First-principles data

clean (10-10) surface of wurtzite ZnO, N atom (in H3N2; bonded to 2 H and N, and to Zn of the surface) of the adsorbed product of the step N2H4 → NHNH2* + H* (N2H4 dissociates at a bond to H), coverage 0.75 × 10¹⁴ cm⁻² by r2SCAN+rVV10 (remark: the product may have lower forms) -> interatomic distance between bonded N and H atoms 1.02 angstrom, N–N bond length 1.47 angstrom, N(adsorbate)-Zn(surface) bond distance 2.05 angstrom, vertical distance above the highest heavy atom of the adsorbate-free surface 1.7 angstrom
hydroxyl-terminated bixbyite In₂O₃(111) with 3.4 bridging OH groups per square nanometer, N atom (in C12H33HfN4; bonded to H, 2 C and Hf; donating an H bond to O) of reacted Hf(NEtMe)4 (turned into C12H33HfN4 (with H from the slab, on O)), coverage 0.56 × 10¹⁴ cm⁻² by r2SCAN+rVV10 (remark: other products may be lower) -> interatomic distance between bonded N and H atoms 1.05 angstrom, N-C bond length (min) 1.48 angstrom, maximum N–C bond length 1.49 angstrom, interatomic distance between bonded N and Hf atoms 2.35 angstrom, H···O hydrogen-bond length (as donor) 1.74 angstrom, vertical distance above the highest heavy atom of the adsorbate-free surface 2.0 angstrom
(2×1)-reconstructed Si(100) surface with one Si–OH and one Si–H per dimer, all Si–OH on the same side of the row, N atom (in a molecule with no bond to the surface; bonded to H and 2 Si; accepting an H bond from O, donating an H bond to O) of intact adsorbed SiMe3(NHSiMe3), coverage 0.85 × 10¹⁴ cm⁻² by r2SCAN+rVV10 (remark: the surface is metastable, as it has a lower form) -> interatomic distance between bonded N and H atoms 1.02 angstrom, interatomic distance between bonded N and Si atoms 1.76 angstrom, hydrogen-bond distance to the H of the donor O–H group 1.79 angstrom, H···O hydrogen-bond length (as donor) 2.22 angstrom, vertical distance above the highest heavy atom of the adsorbate-free surface 2.0 angstrom
bare, distorted (100) surface of cubic TaN, surface N atom (bonded to H and Ta; 1.7 Å above the adsorbate-free surface's top heavy atom) beside reacted H2Se (split into HSe (on Ta) and H (on N)), coverage 0.65 × 10¹⁴ cm⁻² by r2SCAN+rVV10 (remark: the thin slab distorts; the surface is metastable, as it has a lower form; other products may be lower) -> interatomic distance between bonded N and H atoms 1.01 angstrom, interatomic distance between bonded N and Ta atoms 1.76 angstrom
GaN(10-10) (clean surface), surface N atom (bonded to H and 3 Ga; level with the adsorbate-free surface's top heavy atom) beside reacted HCOOH (split into CHO2 (on Ga) and H (on N)), coverage 1.01 × 10¹⁴ cm⁻² by r2SCAN+rVV10 (remark: other products may be lower) -> interatomic distance between bonded N and H atoms 1.02 angstrom, N-Ga bond length (min) 1.89 angstrom, maximum N–Ga bond length 1.99 angstrom
bare Co(0001), N atom (in NH2; bonded to 2 H, and to 2 Co of the surface) of the adsorbed product of the step NH3 → NH2* + H* (NH3 dissociates at a bond to H), coverage 1.19 per nm² by r2SCAN+rVV10 (remark: the product may have lower forms) -> interatomic distance between bonded N and H atoms 1.02 angstrom, minimum N–Co bond distance to the substrate 1.94 angstrom, N-Co bond length to surface (max) 2.00 angstrom, vertical distance above the highest heavy atom of the adsorbate-free surface 1.7 angstrom
AlN(10-10) surface with every topmost Al capped by one NH₂ and every topmost N by one H, surface N atom (bonded to 2 H and Al, and to Al of the adsorbate; donating 2 H bonds to N; 0.2 Å above the adsorbate-free surface's top heavy atom) beside intact adsorbed AlMe2Cl, coverage 1.08 × 10¹⁴ cm⁻² by r2SCAN+rVV10 -> interatomic distance between bonded N and H atoms 1.03 angstrom, interatomic distance between bonded N and Al atoms 1.91 angstrom, d(N–Al_ads) 1.97 angstrom, closest H···N contact among donated hydrogen bonds 2.12 angstrom
zinc-blende gallium monophosphide (F-43m, cubic), complex formed by a substitutional N impurity at the P site and H in an interstitial position (N_P–Hᵢ), trigonal C_3v center, charge q = 0 by PBEsol at r2SCAN's lattice -> bond length r(N–H) at the defect centre (64-site cell, one-point Brillouin-zone sampling) 1.059 angstrom